Compound  Space group  System  Method  Remark  Result
cubic Mg6O8Pd  No. 225  O vacancy (v_O) diffusion, ion charge: -2, path: the easiest  HSE06 on a learned potential's paths  -  E_mig 1.97 eV
rhombohedral GaIn3O6  No. 148  O vacancy (v_O) diffusion, ion charge: -2, path: the easiest  HSE06 on a learned potential's paths  In the semilocal functional, the barrier in all three directions came out 0.08 eV below that of the easiest path, which can't be so. The two calculations differ in their size corrections or in the hops that they took to DFT, and both are that unsure. HSE06's barrier rests on the same search, and may be as unsure  E_mig 0.82 eV
zinc-blende InP  -  interstitial Ge (Ge_i) diffusion, q=+2  r2SCAN meta-GGA  -  migration barrier in all three dimensions 1.29 eV
Al2O3  -  C migration by the vacancy mechanism, corundum, on O's site, paired with a vacancy of O, charge -2  RPA+ on HSE06's orbitals  At the highest saddle the closed shell isn't the lowest electronic state; this method missed its lab check  migration energy for three-dimensional diffusion 5.12 eV
rock-salt CTa  -  Ta-vacancy-assisted migration of Ta-site Zn  r2SCAN meta-GGA  The lowest form has the vacancy as far from the guest as the definition allows, so they may repel, and be kept together only by the definition  migration barrier in all three dimensions 4.64 eV; highest saddle-point energy for solute jumps 0.72 eV
rock-salt IK  -  K vacancy (v_K) diffusion, q=-1  r2SCAN meta-GGA  -  migration energy for a nearest-neighbour jump of 5.02 Å 0.60 eV
bixbyite O3Sc2  -  interstitial Mn (Mn_i) diffusion, q=+2, unpaired electrons: 5  r2SCAN meta-GGA  -  migration barrier in all three dimensions 1.03 eV
garnet Al5O12Y3  -  interstitial S (S_i) diffusion, q=-2  HSE06 hybrid DFT  r2SCAN's barrier changed by +0.52 eV from the smaller supercell to the larger, so it may not be converged in the cell's size; In r2SCAN a form with the displaced host atom further from the guest, or the host further rearranged, lies up to 0.4 eV below the lowest compact form  migration energy barrier along the [1 -1 -1] direction 2.15 eV
SiO2  -  Al migration by the interstitial mechanism, α-quartz, charge +3  HSE06 hybrid DFT  this method missed its lab check  diffusion barrier along [0 0 1] 0.17 eV
C54 Si2Ti  -  Ti-vacancy-assisted migration of Ti-site Re  r2SCAN meta-GGA  In r2SCAN the search met a form with two or more host atoms on other elements' sites, 1.6 eV under the path's top  migration barrier in all three dimensions 5.16 eV; highest saddle-point energy for solute jumps 5.16 eV
Al2(CN2)3  R-3c  Al migration by the vacancy mechanism, charge: 3, path: the easiest  HSE06 on a learned potential's paths  -  E_mig 1.71 eV
La2O3  -  Mg migration by the interstitial mechanism, hexagonal, charge +2  HSE06 hybrid DFT  The lowest form's or the saddle's largest moves, in the smaller cell and then in HSE06, add up to over 0.8 Å, so HSE06's value is less sure; this method missed its lab check  migration barrier in the (0 0 1) plane 0.65 eV
diamond-cubic C  -  C-vacancy-assisted migration of C-site Sb, q=-1  HSE06 hybrid DFT  r2SCAN's barrier changed by -0.91 eV from the smaller supercell to the larger, so it may not be converged in the cell's size; r2SCAN's value in the smaller cell, where this and the later corrections are taken, differs from the larger cell's by 0.60 eV; this method missed its lab check  migration energy for three-dimensional diffusion 10.3 eV
wurtzite AlN  -  interstitial S (S_i) diffusion, q=-2  HSE06 hybrid DFT  r2SCAN's barrier changed by +0.35 eV from the smaller supercell to the larger, so it may not be converged in the cell's size  migration barrier in the (0 0 1) plane 1.03 eV
ZrO2  -  Ti migration by the vacancy mechanism, monoclinic, on Zr's site, paired with a vacancy of Zr, charge -4  RPA+ on r2SCAN's orbitals  this method missed its lab check  diffusion barrier along [0 0 1] 2.34 eV
diamond-cubic Si  -  interstitial Cl (Cl_i) diffusion, q=+1  CCSD(T) embedded in RPA+  The program warned of excitonic_instability at the lowest form or on the highest hop, so an electronic state may not be the lowest; At the highest saddle the closed shell isn't the lowest electronic state; HSE06's gap at that k-point is only 0.25 eV in one structure, and the RPA is unsure at small gaps; The program warned of excitonic_instability; The program warned of embedding_orbital_count_uncertain and excitonic_instability; not checked against measurements  migration energy for three-dimensional diffusion 2.22 eV
cubic Se3TeZn4  No. 215  interstitial Se (Se_i) diffusion, path: the easiest  r2SCAN+rVV10 on a learned potential's paths  -  E_mig 0.74 eV
wurtzite GaN  -  interstitial Br (Br_i) diffusion, q=-1  RPA+ on HSE06's orbitals  this method missed its lab check  migration energy for three-dimensional diffusion 1.48 eV
rock-salt MgO  -  interstitial Sn (Sn_i) diffusion, q=+4  r2SCAN meta-GGA  -  migration barrier in all three dimensions 3.37 eV
In2O3  -  Be migration by the interstitial mechanism, bixbyite, charge +2  HSE06 hybrid DFT  this method missed its lab check  migration energy for three-dimensional diffusion 1.83 eV
zinc-blende GaP  -  interstitial Sn (Sn_i) diffusion, q=0  HSE06 hybrid DFT  -  migration barrier in all three dimensions 1.09 eV
3C-CSi  -  interstitial In (In_i) diffusion, q=+3  r2SCAN meta-GGA  this method missed its lab check  migration energy for three-dimensional diffusion 3.60 eV
zinc-blende AsB  -  interstitial Na (Na_i) diffusion, q=+1  RPA+ on r2SCAN's orbitals  this method missed its lab check  migration energy for three-dimensional diffusion 1.99 eV
monoclinic HfO2  -  interstitial Fe (Fe_i) diffusion, q=0, unpaired electrons: 2  RPA+ on r2SCAN's orbitals  this method missed its lab check  migration barrier in the (1 0 0) plane 2.59 eV
LiTaO3  -  Li migration by the vacancy mechanism, rhombohedral, charge -1  HSE06 hybrid DFT  not checked against measurements  migration energy for a nearest-neighbour jump of 3.75 Å 1.19 eV
bulk 2H-MoS2  -  interstitial Zr (Zr_i) diffusion, q=+2, unpaired electrons: 2  r2SCAN meta-GGA  r2SCAN's barrier changed by -0.22 eV from the smaller supercell to the larger, so it may not be converged in the cell's size; The lowest form's or the saddle's largest moves, in the smaller cell and then in HSE06, add up to over 0.8 Å, so HSE06's value is less sure  migration barrier in the (0 0 1) plane 1.17 eV
monoclinic LiO6Si2V  No. 15  Li vacancy (Va_Li) diffusion, ion charge: 1, path: the easiest  r2SCAN+U on a learned potential's paths  -  E_mig 1.76 eV
Sr3SmRhO6  R-3c  Sr migration by the vacancy mechanism, charge: 2, path: the easiest  HSE06 on a learned potential's paths  -  E_mig 1.58 eV
TiO2  P42/mnm  F migration by the vacancy mechanism, rutile, on O's site, paired with a vacancy of O, charge +3  HSE06 hybrid DFT  The guest and the vacancy have formal charges of one sign, so they may repel, and be kept together only by the definition  migration barrier in all three dimensions 1.34 eV; highest saddle-point energy for solute jumps 0.89 eV
diamond-cubic Ge  -  interstitial He (He_i) diffusion, q=0  HSE06 hybrid DFT  -  migration barrier in all three dimensions 0.60 eV
wurtzite BeO  -  interstitial Pt (Pt_i) diffusion, q=0  HSE06 hybrid DFT  -  migration barrier in the (0 0 1) plane 1.16 eV
hexagonal BN  -  interstitial Mo (Mo_i) diffusion, q=+2, unpaired electrons: 2  r2SCAN meta-GGA  this method missed its lab check  migration barrier in the (0 0 1) plane 1.72 eV